[r2SCAN+D3(BJ)+SOC] Mg₄La₂PtPd (010) (space group Amm2), 4.3 Å slab (remark: doubtful: it includes the strain energy of another functional's geometry): surface energy σ = 1.0 J/m²